SOGGA gives Ta3HfC4 [Pmmm] (at the lattice parameters of Ta3TiC4) a density of states within about 0.2 eV of the Fermi energy of 0.302 states/eV per atom.
DFT-HSE06 gives Sc3NiGa2Al3 [P-62m] a density of states within about 0.2 eV of the Fermi energy of 0.221 states/eV per atom.
DFT-HSE06 gives Y3LuCo4 [Cm] (P = 7.5 GPa) (remark: doubtful: it relaxed to a cell whose proportions differ from the given one's by over 8%) a density of states within about 0.2 eV of the Fermi energy of 0.386 states/eV per atom.
r2SCAN+SOC predicts that TiNb3C4 [Pm-3m] (at the lattice parameters of Nb3CrC4) has a density of states within about 0.2 eV of the Fermi energy of 0.315 states/eV per atom.
vdW-DF3-opt2 predicts that YAuAg [Cmcm] has a density of states within about 0.2 eV of the Fermi energy of 0.624 states/eV per atom.
LAK predicts that Y2InN [R-3m] has a density of states within about 0.2 eV of the Fermi energy of 0.489 states/eV per atom and a ⟨vF⟩ of 5.050 10⁵ m/s.
DFT-PBEsol gives TiGa2Al [I-4m2] (on the lattice of ZrGa2Al) a density of states within about 0.2 eV of the Fermi energy of 0.398 states/eV per atom, a ⟨vF⟩ of 5.236 10⁵ m/s, an intraband plasma frequency ωp (isotropic average) of 4.300 eV, a basal-plane Drude plasma energy ħω_p of 4.474 eV, a bare c-axis plasma frequency ωp,c of 3.929 eV and an orientation-averaged ρλ product of 15.38 10⁻¹⁶ Ω m².
AM05 gives PdInAu2Sn2 [R3m] a density of states within about 0.2 eV of the Fermi energy of 0.395 states/eV per atom.
DFT-PBEsol gives TiTaN [P4/nmm] a density of states within about 0.2 eV of the Fermi energy of 0.471 states/eV per atom, an intraband plasma frequency ωp (isotropic average) of 3.859 eV, a basal-plane Drude plasma energy ħω_p of 4.275 eV, an orientation-averaged ρλ product of 14.35 10⁻¹⁶ Ω m², a bulk resistivity × MFP, basal plane of 12.04 10⁻¹⁶ Ω m² and a c-axis resistivity scaling figure of merit (ρ0λ) of 23.28 10⁻¹⁶ Ω m².
DFT-r2SCAN gives HfZrMoPd [P4mm] a density of states within about 0.2 eV of the Fermi energy of 0.630 states/eV per atom, a ⟨vF⟩ of 4.139 10⁵ m/s, an intraband plasma frequency ωp (isotropic average) of 4.512 eV, a basal-plane Drude plasma energy ħω_p of 4.698 eV, a bare c-axis plasma frequency ωp,c of 4.115 eV and an orientation-averaged ρλ product of 12.43 10⁻¹⁶ Ω m².
DFT-PBEsol predicts that Hf2C [P-31m] (at the lattice parameters of Ta2C) has a density of states within about 0.2 eV of the Fermi energy of 0.870 states/eV per atom.
HSE12 predicts that Fr2WOCl5 [I4mm] (under biaxial strain of +2% in the (001) plane) (remark: doubtful: the average over energy may be far from the value at the Fermi level itself, and can even change the other way) has a density of states within about 0.2 eV of the Fermi energy of 0.517 states/eV per atom.
DFT (LDA) predicts that V4NiPd [Cmmm] (under biaxial strain of -1.5% in the (001) plane) has a density of states within about 0.2 eV of the Fermi energy of 1.014 states/eV per atom.
HSEsol+SOC predicts that AgAuIn4 [P4/mmm] has a density of states within about 0.2 eV of the Fermi energy of 0.318 states/eV per atom.
optB88-vdW predicts that MgTi2Rh3 [P4/mmm] has a density of states within about 0.2 eV of the Fermi energy of 0.765 states/eV per atom.
DFT-PBEsol gives Ba2SrInO [P4/mmm] a density of states within about 0.2 eV of the Fermi energy of 0.708 states/eV per atom, a GH of 22.07 GPa, an E_VRH of 55.44 GPa, a c11 of 62.88 GPa, a c12 of 16.00 GPa and a c13 of 30.26 GPa.